DFT results

With HSE06 ΔSCF on r²SCAN+rVV10 geometries, we obtain for a Cl atom (bonded to Si of the surface) of reacted SiMeCl3 (split into CH3Cl2Si (on Si) and Cl (on Si)) on bare Si(100), with buckled dimers (p(2×2)) (coverage 0.85 per nm²) (remark: its lab check passed, but had no case like this; other products may be lower) a BE(Cl 2p3/2) relative to E_vac of the surface prior to adsorption (single-line experimental calibration) of 204.03 eV. With r²SCAN ΔSCF on r²SCAN+rVV10 geometries, we obtain for a Cl atom (bonded to Nb; Cl-Nb 2.33 Å; one of 4 alike) of intact adsorbed NbCl5 on amorphous SiO2 with 4.1 OH per nm² (coverage 0.69 per nm²) (remark: its lab check passed, but had no case like this; one small patch, and a learned potential made the glass; the surface is metastable, as it has a lower form) a BE(Cl 2p3/2) relative to E_vac of the surface prior to adsorption (single-line experimental calibration) of 204.48 eV. With r²SCAN ΔSCF on r²SCAN+rVV10 geometries, we obtain for a Cl atom (in Cl3Ti; bonded to Ti) of the adsorbed product of the step TiCl4 → TiCl3* + Cl* on (0001) face of ruthenium with 25% of its hcp hollows filled by oxygen in a 2×2 superstructure (at a coverage of 0.99/nm²) (remark: its lab check passed, but had no case like this; the product may have lower forms) an E_B(Cl 2p3/2) (E_F = 0, calibrated to one experimental line) of 198.10 eV. Calculations on a Cl atom (bonded to Mo, and to Ru of the surface) of intact adsorbed MoO2Cl2 on clean (110)-oriented RuAl surface (at a coverage of 1.00/nm²) with PBEsol ΔSCF on r²SCAN+rVV10 geometries (remark: its lab check passed, but had no case like this; partly dissociated, with a bond stretched by over 18%; at best metastable, as a reacted form is lower) yield an E_B(Cl 2p3/2) (E_F = 0, calibrated to one experimental line) of 199.00 eV.